Pt$_{4}$Ti$_{2}$HfSb$_{4}$ (I$\bar{4}$2m, tetragonal), Nb-on-Ti substitution, 1/8 substitution by r²SCAN+D3(BJ)-ATM (remark: doubtful: the moment doesn't fit the electron count, so bands are partly filled on this k-mesh) => total magnetization of the cell 0.750 μB, largest atomic spin magnetic moment 0.433 μB
NbCo2Te3 (P21/m), neutral Te vacancy (next to 3 Co and 2 Nb), 24-atom cell by HISS => total magnetization of the cell 12 μB, largest atomic spin magnetic moment 1.973 μB
ZrMgF$_{6}$ (Fm$\bar{3}$m, cubic), Nb-on-Zr substitution, 1/4 substitution by r²SCAN+D3(BJ) => total magnetization of the cell 1 μB, largest atomic spin magnetic moment 0.611 μB
VHf$_{2}$N$_{3}$ (P$\bar{3}$m1, trigonal), neutral N vacancy defect (next to 6 Hf), supercell size: 24 atoms by HSE03 => total magnetization of the cell 8.845 μB, largest atomic spin magnetic moment 2.089 μB
K2SnSeTe (P-1), As substituting for Se, 1 in 6 by r²SCAN (remark: doubtful: the moment doesn't fit the electron count, so bands are partly filled on this k-mesh) => total magnetization of the cell 0.833 μB, largest atomic spin magnetic moment 0.090 μB
PdSrF$_{4}$ (I4/mcm, tetragonal), K-on-Sr substitution, 1/4 substitution by r²SCAN => total magnetization of the cell 1 μB, largest atomic spin magnetic moment 0.193 μB
PbCl$_{2}$ (Fm$\bar{3}$m, cubic), neutral Cl self-interstitial, supercell size: 24 atoms by MS0 => total magnetization of the cell 1 μB, largest atomic spin magnetic moment 0.370 μB
Co2Ni2InSb (P-6m2), neutral In vacancy, 36-atom cell by TM (remark: not the ground state; doubtful) => total magnetization of the cell 16.9 μB
AgCu4F8 (C2/m), neutral F vacancy (site 2 of 3), 26-atom cell by HISS => total magnetization of the cell 5 μB, largest atomic spin magnetic moment 0.843 μB
Ag$_{8}$Ni (I4/mmm, tetragonal), neutral O at an interstitial site, supercell size: 27 atoms by HSE03 => total magnetization of the cell 2.745 μB, largest atomic spin magnetic moment 1.017 μB
FrIBrCl (R3m, rhombohedral), Se-on-I substitution, 1/8 substitution by MS-B86bl => total magnetization of the cell 0.999 μB, largest atomic spin magnetic moment 0.449 μB
Al$_{2}$CaO$_{4}$ (P2$_{1}$/m, monoclinic), H-on-O substitution (site 3 of 4), 1/16 substitution by GGA-PBEsol => total magnetization of the cell 1 μB, largest atomic spin magnetic moment 0.100 μB
InTlK$_{2}$O$_{4}$ (P2/m, monoclinic), Cd-on-Tl substitution, 1/6 substitution by GGA-PBEsol => total magnetization of the cell 1 μB, largest atomic spin magnetic moment 0.154 μB
TiSiO$_{4}$ (F$\bar{4}$3m, cubic), neutral H at an interstitial site, supercell size: 24 atoms by BEEF-vdW => total magnetization of the cell 1 μB, largest atomic spin magnetic moment 0.389 μB
CsRbHgSn (Amm2), neutral Hg vacancy, 32-atom cell by GGA-PBEsol (remark: doubtful) => total magnetization of the cell 0.280 μB, largest atomic spin magnetic moment 0.038 μB
KTaO3 (Pm-3m), Y substituting for Ta, 1 in 7 by r²SCAN => total magnetization of the cell 2 μB, largest atomic spin magnetic moment 0.112 μB
Nb$_{2}$FeS$_{6}$, neutral Fe-on-Nb antisite defect in a sheet, supercell size: 27 atoms by HSE06 => total magnetization of the cell 6.465 μB, largest atomic spin magnetic moment 2.657 μB
CsMnTe2 (P-1), neutral Te vacancy (3-fold site), 32-atom cell by N12 (remark: doubtful: the moment doesn't fit the electron count, so bands are partly filled on this k-mesh) => total magnetization of the cell 1.401 μB, largest atomic spin magnetic moment 3.897 μB
Bi$_{2}$Sr$_{3}$ (R$\bar{3}$c, rhombohedral), Sn-on-Bi substitution, 1/12 substitution by GGA-PBEsol => total magnetization of the cell 1 μB, largest atomic spin magnetic moment 0.318 μB
LaFBrI (R3m, rhombohedral), Te-on-I substitution, 1/7 substitution by optB88-vdW => total magnetization of the cell 1 μB, largest atomic spin magnetic moment 0.675 μB
LiSnBr3 (P-1), Se substituting for Br (next to 1 Li), 1 in 18 by LDA => total magnetization of the cell 0.998 μB, largest atomic spin magnetic moment 0.289 μB
Zn$_{3}$CdMg$_{3}$O$_{7}$ (Cm, monoclinic), neutral Mg vacancy defect (site 3 of 3), supercell size: 28 atoms by GGA-PBEsol => total magnetization of the cell 2 μB, largest atomic spin magnetic moment 0.403 μB
H$_{3}$CuZnO$_{3}$Cl (P2$_{1}$/m, monoclinic), neutral O vacancy defect (site 1 of 2), supercell size: 36 atoms by MS1 => total magnetization of the cell 2 μB, largest atomic spin magnetic moment 0.698 μB
In$_{5}$P$_{2}$Sb$_{3}$ (Cm, monoclinic), neutral Sb-on-In antisite defect (site 3 of 5), supercell size: 40 atoms by AM05 (remark: doubtful) => total magnetization of the cell 0.220 μB, largest atomic spin magnetic moment 0.032 μB
ScY$_{3}$O$_{6}$ (Cmc2$_{1}$, orthorhombic), Hf-on-Sc substitution, 1/4 substitution by r²SCAN => total magnetization of the cell 1 μB, largest atomic spin magnetic moment 0.118 μB
NiFrBr$_{3}$ (P6$_{3}$/mmc, hexagonal), neutral Fr self-interstitial, supercell size: 30 atoms by r²SCAN => total magnetization of the cell 11 μB, largest atomic spin magnetic moment 1.551 μB
MnWN2 (P63/mmc), neutral W vacancy, 32-atom cell by HSE06 (remark: doubtful) => total magnetization of the cell 34.01 μB
Mo$_{2}$TlO$_{2}$Cl$_{7}$ (P$\bar{1}$, triclinic), neutral Mo self-interstitial, supercell size: 24 atoms by WC (remark: doubtful: the moment doesn't fit the electron count, so bands are partly filled on this k-mesh) => total magnetization of the cell 4.271 μB, largest atomic spin magnetic moment 1.931 μB
Mo$_{2}$ZnMgN$_{4}$ (P$\bar{3}$m1, trigonal), neutral Mo vacancy defect, supercell size: 32 atoms by BEEF-vdW (remark: doubtful: the moment doesn't fit the electron count, so bands are partly filled on this k-mesh) => total magnetization of the cell 0.735 μB, largest atomic spin magnetic moment 0.163 μB
TlCs$_{4}$Cl$_{5}$ (I4, tetragonal), neutral Tl self-interstitial, supercell size: 40 atoms by r²SCAN => total magnetization of the cell 1 μB, largest atomic spin magnetic moment 0.187 μB
CaB$_{2}$SnO$_{6}$ (R$\bar{3}$, rhombohedral), neutral Ca vacancy defect, supercell size: 40 atoms by GGA-PBEsol => total magnetization of the cell 2 μB, largest atomic spin magnetic moment 0.110 μB
La3MnAlS7 (P63), Zn substituting for Mn, 1 in 4 by r²SCAN (remark: not the ground state) => total magnetization of the cell 15 μB, largest atomic spin magnetic moment 4.400 μB